DFT results

Q: What does DFT (r2SCAN) give for Ta₆PdAu (#200)?
A: The electron occupation of the 5d subshell per tantalum atom is 4.0, the occupied Ta 5d band centre relative to E_F is -2.40 eV, the electron occupation of the 4d subshell per palladium atom is 9.0, the occupied Pd 4d band centre relative to E_F is -4.27 eV, the electron occupation of the 5d subshell per gold atom is 9.4 and the occupied Au 5d band centre relative to E_F is -6.15 eV.

Task: estimate the DFT (r2SCAN) result for LaMgCu₂Ga₂ (#164).
Answer: electron occupation of the 5d subshell per lanthanum atom 2.2, occupied La 5d band centre relative to E_F -1.86 eV, electron occupation of the 4f subshell per lanthanum atom 0.1, occupied La 4f band centre relative to E_F -1.52 eV, electron occupation of the 3d subshell per copper atom 9.7 and occupied Cu 3d band centre relative to E_F -3.23 eV

Q: What does DFT (r2SCAN) give for Y₃Ir₂In₄ (#174)?
A: The electron occupation of the 4d subshell per yttrium atom is 2.0, the occupied Y 4d band centre relative to E_F is -2.29 eV, the electron occupation of the 5d subshell per iridium atom is 8.1, the occupied Ir 5d band centre relative to E_F is -2.31 eV, the electron occupation of the 5s subshell per indium atom is 1.1 and the occupied In 5s band centre relative to E_F is -5.93 eV.

Q: What does DFT (r2SCAN) give for Cs3MgF5 (I4/mcm)?
A: The electron occupation of the 5p subshell per cesium atom is 5.9, the occupied Cs 5p band centre relative to the VBM is -5.61 eV, the electron occupation of the 2p subshell per fluorine atom is 5.8 and the occupied F 2p band centre relative to the VBM is -1.71 eV.

Q: What does DFT (r2SCAN) give for Ag₂RhV₂S₆ (#2)?
A: The electron occupation of the 3p subshell per sulfur atom is 4.6 and the occupied S 3p band centre relative to the VBM is -3.40 eV.

Task: estimate the DFT (r2SCAN) result for Ba₃PtAg (#65).
Answer: electron occupation of the 5p subshell per barium atom 6.0, occupied Ba 5p band centre relative to E_F -14.32 eV, electron occupation of the 5d subshell per platinum atom 9.5, occupied Pt 5d band centre relative to E_F -3.06 eV, electron occupation of the 4d subshell per silver atom 9.9 and occupied Ag 4d band centre relative to E_F -4.77 eV

Q: What does r2SCAN+rVV10 give for AgCuIn₂Te₄ (#82)?
A: The electron occupation of the 5p subshell per indium atom is 1.7, the electron occupation of the 5s subshell per tellurium atom is 1.7, the occupied Te 5s band centre relative to the VBM is -11.48 eV, the electron occupation of the 5p subshell per tellurium atom is 4.5 and the occupied Te 5p band centre relative to the VBM is -2.96 eV.

Q: What does r2SCAN+rVV10 give for Pb4SeBr6 (Imm2)?
A: The electron occupation of the 6s subshell per lead atom is 2.0, the occupied Pb 6s band centre relative to the VBM is -6.92 eV, the electron occupation of the 6p subshell per lead atom is 1.4, the electron occupation of the 4p subshell per selenium atom is 4.6, the occupied Se 4p band centre relative to the VBM is -0.83 eV and the electron occupation of the 4p subshell per bromine atom is 5.4.

Task: estimate the DFT (r2SCAN) result for La₂Y₃Co (#2).
Answer: electron occupation of the 3d subshell per cobalt atom 7.9 and occupied Co 3d band centre relative to E_F -1.68 eV

Task: estimate the r2SCAN+rVV10 result for Sn2BiSb2 (R-3m).
Answer: electron occupation of the 5s subshell per tin atom 1.6, occupied Sn 5s band centre relative to E_F -7.00 eV, electron occupation of the 5p subshell per tin atom 2.4, occupied Sn 5p band centre relative to E_F -3.33 eV, electron occupation of the 6s subshell per bismuth atom 1.9 and occupied Bi 6s band centre relative to E_F -11.02 eV

Q: What does DFT (r2SCAN) give for Hf₂Ge (#140)?
A: The electron occupation of the 5d subshell per hafnium atom is 3.1, the occupied Hf 5d band centre relative to E_F is -1.68 eV, the electron occupation of the 4s subshell per germanium atom is 1.2, the occupied Ge 4s band centre relative to E_F is -9.19 eV, the electron occupation of the 4p subshell per germanium atom is 3.0 and the occupied Ge 4p band centre relative to E_F is -3.35 eV.

Task: estimate the DFT (r2SCAN) result for Ba₇Ru₄O₁₅Br₂ (#166).
Answer: electron occupation of the 4p subshell per bromine atom 5.7 and occupied Br 4p band centre relative to E_F -3.82 eV